Simulation summary

Calculations on SiO2 in Ama2 (+2% biaxial strain in the (100) plane, other dimensions held) with DFT (PBEsol) yield a static relative permittivity of 4. When unstrained SiO2 (amorphous) is measured, the static permittivity is 3.9 (298 K). Calculations on tetragonal K$_{3}$BaSe$_{2}$Cl in P4/mmm, #123 with DFT (PBEsol) (remark: doubtful) yield a static relative permittivity of 10. Calculations on Mg5ZnO6 in Cmmm (-1% biaxial strain in the (001) plane) with DFT (PBEsol) yield a static relative permittivity of 11. With DFT (PBE), we obtain for monoclinic SnSiO$_{4}$ in C2, #5 a static relative permittivity of 5.